Simulation summary

RhGa2 (P4/mmm)
functional: MACE-MPA-0 (machine-learned potential)
volume: 17.2 Å³/atom

HfTa4N4 (I4/m)
functional: PET-OMat-S (machine-learned potential)
bulk modulus B_0: 291 GPa